Computed values

At the MS2 level, the Ti-Mo-Pd compound Ti3MoPd2 (P-3m1, No. 164) (external pressure of 16 GPa) shows a density of states within about 0.4 eV of the Fermi level of 0.904 states/eV per atom.
At the DFT-HSE06 level, La2BiTe (lanthanum bismuth telluride) (Cmme, No. 67) (ε_biax = +1.5% in the (001) plane, all other strains zero) shows a density of states within about 0.4 eV of the Fermi level of 0.413 states/eV per atom, an energy relative to the unstrained cell of 6.142 meV/atom and a mean in-plane stress, positive in tension of 1.801 GPa.
At the DFT-r2SCAN level, the Ru-Rh compound Ru5Rh (C2/m, No. 12) (under biaxial strain of -1.2% in the (001) plane) shows a density of states within about 0.4 eV of the Fermi level of 0.834 states/eV per atom and a mean in-plane stress, positive in tension of -8.037 GPa.
At the GFN1-xTB (tight binding) level, NbS2 (Pa-3) (remark: doubtful: this method may have relaxed the cell to another structure than the given one) shows a density of states within about 0.4 eV of the Fermi level of 2.244 states/eV per atom and an energy relative to the R3m structure of 2.98 meV/atom.
At the DFT-HSE06 level, Sr3RuS6 (strontium ruthenium sulfide) (R-3c, No. 167) shows a density of states within about 0.4 eV of the Fermi level of 0.311 states/eV per atom.
According to vdW-DF3-opt1, PdPt3Si4 (palladium platinum silicide) (P-1, No. 2) has a density of states within about 0.4 eV of the Fermi level of 0.251 states/eV per atom.
At the r2SCAN+rVV10 level, Sb4S3 (R-3m, No. 166) shows a density of states within about 0.4 eV of the Fermi level of 0.096 states/eV per atom.
According to DFT (LDA), Sr3Ta2TiO9 (strontium tantalum titanium oxide) (P-3m1, No. 164) has a density of states within about 0.4 eV of the Fermi level of 0.206 states/eV per atom.
According to r2SCAN+rVV10, Ta2MnS2Se4 (P3m1, No. 156) (ferromagnetic order) has a density of states within about 0.4 eV of the Fermi level of 0.381 states/eV per atom, a spin polarisation near the Fermi level of 4.69 % and a largest spin moment on one atom of 3.430 μB.
At the rVV10 level, HfTaNb2S8 (hafnium tantalum niobium sulfide) (C2/m, No. 12) (ε_biax = +3% in the (100) plane, all other strains zero) shows a density of states within about 0.4 eV of the Fermi level of 0.458 states/eV per atom, an energy relative to the unstrained cell of 20.04 meV/atom and a mean in-plane stress, positive in tension of 4.783 GPa.
At the DFT-r2SCAN level, IrAlO4 (iridium aluminum oxide) (Cmmm, No. 65) shows a density of states within about 0.4 eV of the Fermi level of 0.431 states/eV per atom and an energy relative to the I41md order of 54.74 meV/atom.
According to DFT-PBEsol, Hf3Zr2CrN6 (hafnium zirconium chromium nitride) (P2/m, No. 10) (remark: doubtful) has a density of states within about 0.4 eV of the Fermi level of 0.477 states/eV per atom and a spin polarisation near the Fermi level of -6.07 %.
At the r2SCAN+D3(BJ) level, PI5 (P4/nmm) (at 8 GPa) (remark: doubtful) shows a density of states within about 0.4 eV of the Fermi level of 0.489 states/eV per atom.
According to DFT-r2SCAN, the V-Co compound V11Co (Immm, No. 71) (+2.4% uniaxial deformation along [001], cell otherwise fixed) has a density of states within about 0.4 eV of the Fermi level of 1.280 states/eV per atom, an energy relative to the unstrained cell of 5.933 meV/atom and a uniaxial stress, positive in tension of 5.682 GPa.
According to DFT-PBEsol, V2Co4PtGeSi4 (I4mm, No. 107) (external pressure of 7.5 GPa) has a density of states within about 0.4 eV of the Fermi level of 0.661 states/eV per atom and a largest spin moment on one atom of 0.000 μB.
At the SCAN level, Mg3CdIr4Rh4Al4 (P-43m) (remark: doubtful) shows a density of states within about 0.4 eV of the Fermi level of 0.313 states/eV per atom.
At the DFT-r2SCAN level, Cu3TeF8 (C222, No. 21) shows a density of states within about 0.4 eV of the Fermi level of 0.350 states/eV per atom, a spin polarisation near the Fermi level of -93.64 % and a largest spin moment on one atom of 0.327 μB.
At the DFT-PBEsol level, Y6As2SbBi3 (C2/m, No. 12) (uniaxial [100] strain of -4.5%) shows a density of states within about 0.4 eV of the Fermi level of 0.185 states/eV per atom, an energy relative to the unstrained cell of 26.07 meV/atom and a uniaxial stress, positive in tension of -6.767 GPa.
At the DFT-r2SCAN level, Sr3Zr2Se7 (strontium zirconium selenide) (I4/mmm, No. 139) (cell parameters taken from Sr3Ru2Se7) shows a density of states within about 0.4 eV of the Fermi level of 0.088 states/eV per atom.
At the HISS level, the Ta-Co-Al-Ga compound Ta8Co2AlGa (P422, No. 89) (under biaxial strain of -1% in the (001) plane) shows a density of states within about 0.4 eV of the Fermi level of 0.510 states/eV per atom, an energy relative to the unstrained cell of 4.830 meV/atom and a mean in-plane stress, positive in tension of -4.926 GPa.
At the DFT-r2SCAN level, MgZr3C2 (P63/mmc) shows a density of states within about 0.4 eV of the Fermi level of 0.512 states/eV per atom.
According to DFT-PBEsol, VCoSi (vanadium cobalt silicide) (Pnma, No. 62) (strained +1.8% in shear between [100] and [010]) has a density of states within about 0.4 eV of the Fermi level of 0.751 states/eV per atom, an energy relative to the unstrained cell of 1.933 meV/atom and a shear stress of 2.931 GPa.
At the PBEsol+SOC level, the U-Re-Os-Al compound U4ReOsAl6 (P-3m1, No. 164) (uniaxial [0001] strain of +3%) shows a density of states within about 0.4 eV of the Fermi level of 1.730 states/eV per atom, a largest spin moment on one atom of 1.612 μB and a largest orbital moment on one atom, in size of 1.035 μB.
According to rSCAN, Al3B3N4As2 (P3m1, No. 156) (under biaxial strain of -1% in the (0001) plane) has a density of states within about 0.4 eV of the Fermi level of 0.093 states/eV per atom.
According to SCAN, Ca3W2N6 (calcium tungsten nitride) (I4/mmm, No. 139) (ε_biax = +2% in the (001) plane, all other strains zero) has a density of states within about 0.4 eV of the Fermi level of 0.081 states/eV per atom.
According to DFT-PBEsol, the Ti-Cd-Cu compound Ti8CdCu3 (C2/m, No. 12) (uniaxial [001] strain of +2.4%) has a density of states within about 0.4 eV of the Fermi level of 0.928 states/eV per atom, an energy relative to the unstrained cell of 1.974 meV/atom and a uniaxial stress, positive in tension of 1.384 GPa.
According to DFT-PBEsol, Mg2ScPd9 (R-3m) (at 4 GPa) has a density of states within about 0.4 eV of the Fermi level of 0.638 states/eV per atom.
According to DFT-PBEsol, TaPt6Ga (P4/mmm) has a density of states within about 0.4 eV of the Fermi level of 0.321 states/eV per atom.
At the vdW-DF-C09 level, Co6NiTa2Si2 (cobalt nickel tantalum silicide) (P3m1, No. 156) shows a density of states within about 0.4 eV of the Fermi level of 0.919 states/eV per atom.
According to DFT-PBEsol, Y4Si3 (yttrium silicide) (I-43d, No. 220) (external pressure of 1.5 GPa) has a density of states within about 0.4 eV of the Fermi level of 0.449 states/eV per atom.
At the HISS level, Zr3Ni4Ge2Si2 (Immm) (+2% biaxial strain in the (010) plane) shows a density of states within about 0.4 eV of the Fermi level of 0.259 states/eV per atom, an energy relative to the unstrained cell of 12.54 meV/atom and a mean in-plane stress, positive in tension of 6.638 GPa.
At the WC level, In4Ga2N3As3 (P3m1, No. 156) (under biaxial strain of +2.25% in the (0001) plane) shows a density of states within about 0.4 eV of the Fermi level of 0.129 states/eV per atom.